First-principles data

Q: What does PBEsol+DMFT give for a substitutional Co impurity at the Pd site (Co_Pd) in CsCl-type MnPd (1/16 substitution)?
A: The largest lasting moment of a d shell in the paramagnet is 3.907 μB and the largest instantaneous moment of a d shell is 3.993 μB.

Q: What does PBEsol+DMFT give for Pd16ON31 (R3)?
A: The largest lasting moment of a d shell in the paramagnet is 0.033 μB and the largest instantaneous moment of a d shell is 0.977 μB.

Q: What does PBEsol+DMFT give for a substitutional Mn impurity at the Ni site (Mn_Ni) in GeNi2Zn3 (Fd-3m) (1/8 substitution)?
A: The largest lasting moment of a d shell in the paramagnet is 1.920 μB and the largest instantaneous moment of a d shell is 2.576 μB.

Task: estimate the PBEsol+DMFT result for CoMnNiSe3 (P21/m).
Answer: largest lasting moment of a d shell in the paramagnet 3.407 μB and largest instantaneous moment of a d shell 3.628 μB